DFT results

Task: estimate the GW (G0W0 from PBEsol) result for Sc_In^0 (site 2 of 3) in Sc3In3AlN7 (R3m) (42-atom supercell).
Answer: computed widest gap near the Fermi level 2.109 eV and computed gap between filled and empty levels 2.109 eV

Task: estimate the EAM (force field) result for the (100) surface of Ta5Co (C2/m) (film 14.4 angstroms in thickness).
Answer: surface energy 2.52 J/m²

Task: estimate the PET-OMAD-S (machine-learned potential) result for Ca3GeN3 (R-3).
Answer: volume 15.8 Å³ per atom

Q: What does r2SCAN give for Zn_Pt^0 in PtCu3Zn4 (Pmma) (32-atom supercell)?
A: The density of states within about 0.4 eV of the Fermi level is 0.270 states/eV per atom.